Calculated properties

| Compound | System | Theory | Remark | Energy relative to the rock-salt phase [meV per formula unit] |
|---|---|---|---|---|
| wurtzite SrO with 2 Be for Sr in 16 formula units | one quasi-random cell, stress-free | DFT-PBEsol | not checked against measurements; the wurtzite cell is probably only metastable; the wurtzite cell's phonons weren't tested | 110.0 |